First-principles data

Formula, Space group, Theory, Atomic volume [Å³/atom]
SrZn₂In, "R3m, No. 160", PET-OMat-S (machine-learned potential), 25.9
A15 Cr₃Rh, -, DFT (r2SCAN), 12.1
Pd₂Cu₂Sn, "C2/m, No. 12", DFT (r2SCAN), 14.8
Y₃Pd₃Zn₂Cd, "Amm2, No. 38", DFT (PBEsol), 19.6